{"compound": "tetragonal InBN2(110) surface", "space_group": "I-42d, #122", "system": "thickness t = 9.5 Å", "method": "DFT (LDA)", "remark": "doubtful: it includes the strain energy of another functional's geometry", "surface energy [J/m2]": 1.55}
{"compound": "tetragonal Al4ZnPd3Sr2", "space_group": "P-4m2, #115", "method": "DFT-PBEsol", "calculated band gap [eV]": 0.00}
{"compound": "orthorhombic AlNi4(001) surface", "space_group": "Imma, #74", "system": "thickness t = 17.8 Å", "method": "DFT-PBEsol", "work function [eV]": 4.40}
{"compound": "monoclinic CoAgF4", "space_group": "P2/m, #10", "system": "Rh-for-Co substitution (Rh_Co), 1-in-4 replacement", "method": "HISS", "calculated gap between filled and empty levels [eV]": 2.254, "net spin moment of the cell [μB]": 4, "largest spin moment on one atom [μB]": 3.298}
{"compound": "hexagonal AlW2Ti2C3", "space_group": "P-6m2, #187", "method": "HSEsol", "density of states within about 0.4 eV of the Fermi level [states/eV per atom]": 0.404}
{"compound": "trigonal phosphorus", "space_group": "P-3m1, #164", "system": "two-dimensional crystal, 3 ML", "method": "r2SCAN+D3(BJ)", "calculated smallest direct gap [eV]": 1.813, "measured": "P (black phosphorus (phosphorene), Cmce): band gap 2.0 eV (monolayer, direct, approximate)"}
{"compound": "trigonal ordered Sn0.8Ge0.2Se2", "space_group": "P-3m1, #164", "method": "HISS", "calculated widest gap near the Fermi level [eV]": 0.935, "calculated gap between filled and empty levels [eV]": 0.935}
{"compound": "cubic BiAgMg(110) surface", "space_group": "F-43m, #216", "system": "thickness t = 7.0 Å", "method": "DFT-HSE06", "remark": "doubtful", "density of states within about 0.2 eV of the Fermi level [states/eV per atom]": 0.120}